DFT results

C4H14GaN [Pnma] / r2SCAN+rVV10 / field gradient Vzz (N) -4.99 ×10²¹ V/m² / field gradient's asymmetry (N) 0.24 / quadrupole coupling size (N) 2.47 MHz / highest NQR line (N) 2.00 MHz / field gradient Vzz (Ga) 17.1 ×10²¹ V/m² / field gradient's asymmetry (Ga) 0.01
Sr5In2As6 [Pbam] / r2SCAN+rVV10 / mean electron mass 0.31 m_e